{"formula": "Mo", "sg": "Im-3m", "case": "impurity-diffusion jump of one tungsten atom into a neighboring molybdenum vacancy, d = 2.73 Å, Δ(x, y, z) = (0.5, 0.5, 0.5) in fractional coordinates", "xc": "PBEsol + a wind-force scattering model", "remark": "the same calculation in r2SCAN missed its lab check; the scattering model may not suit this case; its sign is often wrong in transition metals", "electron-wind coefficient K, the wind's effective charge times the resistivity (negative if pushed along the electron flow) (current along the jump) [μΩ cm]": 83}
{"formula": "Cu", "sg": "Fm-3m", "case": "jump of one solute Ge atom into a neighboring Cu vacancy, 2.53 Å jump with fractional vector 0, 0.5, 0.5", "xc": "RPBE + a wind-force scattering model", "remark": "the same calculation in r2SCAN missed its lab check", "electron-wind coefficient K, the wind's effective charge times the resistivity (negative if pushed along the electron flow) (current along the jump) [μΩ cm]": -341}
{"formula": "OsSi", "sg": "Pm-3m", "case": "jump of one host Si atom into a neighboring Si vacancy, 2.94 Å jump with fractional vector 1, 0, 0", "xc": "r²SCAN + a wind-force scattering model", "remark": "this method missed its lab check; the scattering model may not suit this case; the calculated sign isn't robust; its sign is often wrong in transition metals", "electron-wind coefficient K, the wind's effective charge times the resistivity (negative if pushed along the electron flow) (current along the jump) [μΩ cm]": -17}
{"formula": "W", "sg": "Im-3m", "case": "jump of one solute Nb atom into a neighboring W vacancy, 2.74 Å jump with fractional vector 0.5, 0.5, 0.5", "xc": "RPBE + a wind-force scattering model", "remark": "the same calculation in r2SCAN missed its lab check; the calculated sign isn't robust; its sign is often wrong in transition metals", "electron-wind coefficient K, the wind's effective charge times the resistivity (negative if pushed along the electron flow) (current along the jump) [μΩ cm]": 43}
{"formula": "Ru", "sg": "P6₃/mmc", "case": "impurity-diffusion jump of one platinum atom into a neighboring ruthenium vacancy, d = 2.7 Å, Δ(x, y, z) = (1, 1, 0) in fractional coordinates", "xc": "LAK + a wind-force scattering model", "remark": "the same calculation in r2SCAN missed its lab check; its sign is often wrong in transition metals", "electron-wind coefficient K, the wind's effective charge times the resistivity (negative if pushed along the electron flow) (current along the jump) [μΩ cm]": -31}
{"formula": "Au", "sg": "Fm-3m", "case": "impurity-diffusion jump of one magnesium atom into a neighboring gold vacancy, d = 2.92 Å, Δ(x, y, z) = (0, 0.5, 0.5) in fractional coordinates", "xc": "PBEsol + a wind-force scattering model", "remark": "the same calculation in r2SCAN missed its lab check; the calculated sign isn't robust", "electron-wind coefficient K, the wind's effective charge times the resistivity (negative if pushed along the electron flow) (current along the jump) [μΩ cm]": 0.000}
{"formula": "RuSi", "sg": "Pm-3m", "case": "single Si self-diffusion hop by the vacancy mechanism, d = 2.91 Å, Δ(x, y, z) = (1, 0, 0) in fractional coordinates", "xc": "PBEsol + a wind-force scattering model", "remark": "the same calculation in r2SCAN missed its lab check; the calculated sign isn't robust; its sign is often wrong in transition metals", "electron-wind coefficient K, the wind's effective charge times the resistivity (negative if pushed along the electron flow) (current along the jump) [μΩ cm]": -2}
{"formula": "Nb", "sg": "Im-3m", "case": "impurity-diffusion jump of one titanium atom into a neighboring niobium vacancy, d = 2.86 Å, Δ(x, y, z) = (0.5, 0.5, 0.5) in fractional coordinates", "xc": "PBEsol + a wind-force scattering model", "remark": "the same calculation in r2SCAN missed its lab check; its sign is often wrong in transition metals", "electron-wind coefficient K, the wind's effective charge times the resistivity (negative if pushed along the electron flow) (current along the jump) [μΩ cm]": 62}
{"formula": "MoSi₂", "sg": "I4/mmm", "case": "single Si self-diffusion hop by the vacancy mechanism, d = 2.58 Å, Δ(x, y, z) = (0, 0, 0.33) in fractional coordinates", "xc": "PBEsol + a wind-force scattering model", "remark": "the same calculation in r2SCAN missed its lab check; the scattering model may not suit this case; may be far off, as the crystal has few carriers; its sign is often wrong in transition metals", "electron-wind coefficient K, the wind's effective charge times the resistivity (negative if pushed along the electron flow) (current along the jump) [μΩ cm]": 28}
{"formula": "Ag", "sg": "Fm-3m", "case": "impurity-diffusion jump of one aluminum atom into a neighboring silver vacancy, d = 2.9 Å, Δ(x, y, z) = (0, 0.5, 0.5) in fractional coordinates", "xc": "LAK + a wind-force scattering model", "remark": "the same calculation in r2SCAN missed its lab check", "electron-wind coefficient K, the wind's effective charge times the resistivity (negative if pushed along the electron flow) (current along the jump) [μΩ cm]": -393}
{"formula": "Ir", "sg": "Fm-3m", "case": "jump of one solute Fe atom into a neighboring Ir vacancy, 2.72 Å jump with fractional vector 0, 0.5, 0.5", "xc": "r²SCAN + a wind-force scattering model", "remark": "this method missed its lab check; its sign is often wrong in transition metals", "electron-wind coefficient K, the wind's effective charge times the resistivity (negative if pushed along the electron flow) (current along the jump) [μΩ cm]": 67}
{"formula": "Rh", "sg": "Fm-3m", "case": "jump of one solute Sb atom into a neighboring Rh vacancy, 2.69 Å jump with fractional vector 0, 0.5, 0.5", "xc": "r²SCAN + a wind-force scattering model", "remark": "this method missed its lab check; its sign is often wrong in transition metals", "electron-wind coefficient K, the wind's effective charge times the resistivity (negative if pushed along the electron flow) (current along the jump) [μΩ cm]": 84}
{"formula": "Al₃Sc", "sg": "Pm-3m", "case": "single Sc self-diffusion hop by the vacancy mechanism, d = 4.09 Å, Δ(x, y, z) = (1, 0, 0) in fractional coordinates", "xc": "PBEsol + a wind-force scattering model", "remark": "the same calculation in r2SCAN missed its lab check; may depend on the cell's size; another atom leaves its site on the way; its sign is often wrong in transition metals", "electron-wind coefficient K, the wind's effective charge times the resistivity (negative if pushed along the electron flow) (current along the jump) [μΩ cm]": -299}
{"formula": "RhSi", "sg": "Pnma", "case": "jump of one host Si atom into a neighboring Si vacancy, 3.71 Å jump with fractional vector -0.5, 0, -0.39", "xc": "PBEsol + a wind-force scattering model", "remark": "the same calculation in r2SCAN missed its lab check; may be far off, as the crystal has few carriers; the calculated sign isn't robust; its sign is often wrong in transition metals", "electron-wind coefficient K, the wind's effective charge times the resistivity (negative if pushed along the electron flow) (current along the jump) [μΩ cm]": -96}
{"formula": "Pt₂Si", "sg": "I4/mmm", "case": "single Pt self-diffusion hop by the vacancy mechanism, d = 2.79 Å, Δ(x, y, z) = (-0.5, 0.5, 0) in fractional coordinates", "xc": "RPBE + a wind-force scattering model", "remark": "the same calculation in r2SCAN missed its lab check; the scattering model may not suit this case; its sign is often wrong in transition metals; the jump passes through an intermediate minimum", "electron-wind coefficient K, the wind's effective charge times the resistivity (negative if pushed along the electron flow) (current along the jump) [μΩ cm]": -121}
{"formula": "Ta", "sg": "Im-3m", "case": "impurity-diffusion jump of one palladium atom into a neighboring tantalum vacancy, d = 2.86 Å, Δ(x, y, z) = (0.5, 0.5, 0.5) in fractional coordinates", "xc": "RPBE + a wind-force scattering model", "remark": "the same calculation in r2SCAN missed its lab check; its sign is often wrong in transition metals", "electron-wind coefficient K, the wind's effective charge times the resistivity (negative if pushed along the electron flow) (current along the jump) [μΩ cm]": 40}
{"formula": "PtSi", "sg": "Pnma", "case": "single Si self-diffusion hop by the vacancy mechanism, d = 3.61 Å, Δ(x, y, z) = (0, -1, 0) in fractional coordinates", "xc": "LAK + a wind-force scattering model", "remark": "the same calculation in r2SCAN missed its lab check; the crystal distorts easily, so it may depend on the cell; its sign is often wrong in transition metals", "electron-wind coefficient K, the wind's effective charge times the resistivity (negative if pushed along the electron flow) (current along the jump) [μΩ cm]": -162}
{"formula": "Ni2Al3", "sg": "P-3m1", "case": "jump of one host Al atom into a neighboring Al vacancy, 2.73 Å jump with fractional vector 0.33, 0.67, -0.3, from the 2d Al site to an equivalent one", "xc": "LAK + a wind-force scattering model", "remark": "the same calculation in r2SCAN missed its lab check; its sign is often wrong in transition metals", "electron-wind coefficient K, the wind's effective charge times the resistivity (negative if pushed along the electron flow) (current along the jump) [μΩ cm]": -150}
{"formula": "Pt₂Al₃", "sg": "P-3m1", "case": "single Al self-diffusion hop by the vacancy mechanism, 3.04 Å hop of Al from Wyckoff position 1a to Wyckoff position 2d, jump vector (0.33, 0.67, -0.35) in fractional coordinates", "xc": "LAK + a wind-force scattering model", "remark": "the same calculation in r2SCAN missed its lab check; its sign is often wrong in transition metals", "electron-wind coefficient K, the wind's effective charge times the resistivity (negative if pushed along the electron flow) (current along the jump) [μΩ cm]": -52}
{"formula": "Ru₂Si", "sg": "Pnma", "case": "single Ru self-diffusion hop by the vacancy mechanism, jump distance 2.69 Å, (Δx, Δy, Δz) = (-0.5, 0, -0.08) fractional, symmetry-equivalent Ru 4c start and end sites, d_NN(Ru-Si) = 2.45 Å", "xc": "PBEsol + a wind-force scattering model", "remark": "the same calculation in r2SCAN missed its lab check; its sign is often wrong in transition metals", "electron-wind coefficient K, the wind's effective charge times the resistivity (negative if pushed along the electron flow) (current along the jump) [μΩ cm]": 371}
{"formula": "Zr₂Si", "sg": "I4/mcm", "case": "single Si self-diffusion hop by the vacancy mechanism, d = 2.65 Å, Δ(x, y, z) = (0, 0, -0.5) in fractional coordinates", "xc": "r²SCAN + a wind-force scattering model", "remark": "this method missed its lab check; the scattering model may not suit this case; its sign is often wrong in transition metals", "electron-wind coefficient K, the wind's effective charge times the resistivity (negative if pushed along the electron flow) (current along the jump) [μΩ cm]": 374}
{"formula": "Ni₂Si", "sg": "Pnma", "case": "single Ni self-diffusion hop by the vacancy mechanism, migration path of length 2.56 Å and fractional vector [-0.13, 0, -0.35], initial site Ni 4c with closest neighbor Si at 2.32 Å, final site Ni 4c with closest neighbor Si at 2.29 Å", "xc": "LAK + a wind-force scattering model", "remark": "the same calculation in r2SCAN missed its lab check; its sign is often wrong in transition metals", "electron-wind coefficient K, the wind's effective charge times the resistivity (negative if pushed along the electron flow) (current along the jump) [μΩ cm]": -245}
{"formula": "Al", "sg": "Fm-3m", "case": "impurity-diffusion jump of one titanium atom into a neighboring aluminum vacancy, d = 2.83 Å, Δ(x, y, z) = (0, 0.5, 0.5) in fractional coordinates", "xc": "PBEsol + a wind-force scattering model", "remark": "the same calculation in r2SCAN missed its lab check", "electron-wind coefficient K, the wind's effective charge times the resistivity (negative if pushed along the electron flow) (current along the jump) [μΩ cm]": -730}
{"formula": "AuAl₂", "sg": "Fm-3m", "case": "single Au self-diffusion hop by the vacancy mechanism, d = 4.25 Å, Δ(x, y, z) = (0, 0.5, 0.5) in fractional coordinates", "xc": "PBEsol + a wind-force scattering model", "remark": "the same calculation in r2SCAN missed its lab check", "electron-wind coefficient K, the wind's effective charge times the resistivity (negative if pushed along the electron flow) (current along the jump) [μΩ cm]": -251}
{"formula": "ZrAl", "sg": "Cmcm", "case": "single Al self-diffusion hop by the vacancy mechanism, d = 3.37 Å, Δ(x, y, z) = (1, 0, 0) in fractional coordinates", "xc": "PBEsol + a wind-force scattering model", "remark": "the same calculation in r2SCAN missed its lab check; not relaxed in its magnetic state; the calculated sign isn't robust; its sign is often wrong in transition metals", "electron-wind coefficient K, the wind's effective charge times the resistivity (negative if pushed along the electron flow) (current along the jump) [μΩ cm]": 8}
{"formula": "IrSi", "sg": "Pnma", "case": "single Si self-diffusion hop by the vacancy mechanism, d = 3.27 Å, Δ(x, y, z) = (0, -1, 0) in fractional coordinates", "xc": "LAK + a wind-force scattering model", "remark": "the same calculation in r2SCAN missed its lab check; the crystal distorts easily, so it may depend on the cell; may depend on the cell's size; its sign is often wrong in transition metals; the jump passes through an intermediate minimum", "electron-wind coefficient K, the wind's effective charge times the resistivity (negative if pushed along the electron flow) (current along the jump) [μΩ cm]": 487}
{"formula": "Mo5Si3", "sg": "I4/mcm", "case": "jump of one host Mo atom into a neighboring Mo vacancy, 2.45 Å jump with fractional vector 0, 0, -0.5, from the 4b Mo site to an equivalent one", "xc": "PBEsol + a wind-force scattering model", "remark": "the same calculation in r2SCAN missed its lab check; its sign is often wrong in transition metals", "electron-wind coefficient K, the wind's effective charge times the resistivity (negative if pushed along the electron flow) (current along the jump) [μΩ cm]": -231}
{"formula": "NiSi", "sg": "Pnma", "case": "single Si self-diffusion hop by the vacancy mechanism, d = 3.16 Å, Δ(x, y, z) = (-0.5, 0, 0.33) in fractional coordinates", "xc": "LAK + a wind-force scattering model", "remark": "the same calculation in r2SCAN missed its lab check; its sign is often wrong in transition metals", "electron-wind coefficient K, the wind's effective charge times the resistivity (negative if pushed along the electron flow) (current along the jump) [μΩ cm]": -40}
{"formula": "TiSi₂", "sg": "Fddd", "case": "single Ti self-diffusion hop by the vacancy mechanism, jump length 3.19 Å, fractional displacement (0.25, 0.25, -0.25), axes set so that a < b < c", "xc": "r²SCAN + a wind-force scattering model", "remark": "this method missed its lab check; its sign is often wrong in transition metals", "electron-wind coefficient K, the wind's effective charge times the resistivity (negative if pushed along the electron flow) (current along the jump) [μΩ cm]": -396, "electron-wind coefficient K, the wind's effective charge times the resistivity (negative if pushed along the electron flow) (current along b) [μΩ cm]": -441, "electron-wind coefficient K, the wind's effective charge times the resistivity (negative if pushed along the electron flow) (current along c) [μΩ cm]": -446}
{"formula": "Ru₂Al₃", "sg": "I4/mmm", "case": "single Al self-diffusion hop by the vacancy mechanism, initial site Al 2a, final site Al 4e, jump distance 2.77 Å, jump vector [0, 0, -0.19] in crystal coordinates", "xc": "RPBE + a wind-force scattering model", "remark": "the same calculation in r2SCAN missed its lab check; its sign is often wrong in transition metals", "electron-wind coefficient K, the wind's effective charge times the resistivity (negative if pushed along the electron flow) (current along the jump) [μΩ cm]": -83}
{"formula": "Ti₅Si₃", "sg": "P6₃/mcm", "case": "single Ti self-diffusion hop by the vacancy mechanism, 3.12 Å hop from the 4d to the 6g Ti sublattice, along (-0.08, 0.33, 0.25) in crystal coordinates", "xc": "r²SCAN + a wind-force scattering model", "remark": "this method missed its lab check; may be far off, as the crystal has few carriers; its sign is often wrong in transition metals", "electron-wind coefficient K, the wind's effective charge times the resistivity (negative if pushed along the electron flow) (current along the jump) [μΩ cm]": 116, "electron-wind coefficient K, the wind's effective charge times the resistivity (negative if pushed along the electron flow) (current along c) [μΩ cm]": 202, "electron-wind coefficient K, the wind's effective charge times the resistivity (negative if pushed along the electron flow) (current across c) [μΩ cm]": 99}
{"formula": "TaSi₂", "sg": "P6₂22", "case": "single Si self-diffusion hop by the vacancy mechanism, d = 2.83 Å, Δ(x, y, z) = (0.32, -0.37, 0) in fractional coordinates", "xc": "PBEsol + a wind-force scattering model", "remark": "the same calculation in r2SCAN missed its lab check; the calculated sign isn't robust; its sign is often wrong in transition metals", "electron-wind coefficient K, the wind's effective charge times the resistivity (negative if pushed along the electron flow) (current along the jump) [μΩ cm]": -20}